Calculated properties

compound & symmetry & system & theory & remark & result \\
\hline
trigonal Cd$_{2}$AsCl & P3m1, #156 & - & RPBE & doubtful: it relaxed to a cell whose proportions differ from the given one's by over 8% & volume 35.4 Å³/atom \\
GaCBr & - & sheet & PET-OMat-S (machine-learned potential) & doubtful: it includes the strain energy of another functional's geometry & energy of formation 0.02 eV/atom \\
triclinic Ni$_{2}$Co$_{2}$SiGe$_{3}$ & P1, #1 & (2+2) SL & DFT-PBE & - & density of states within about 0.4 eV of the Fermi level 0.398 states/eV per atom \\
Ge4S3Se4Te & P3m1 & - & DFT (LDA) & - & calculated band gap 0.00 eV \\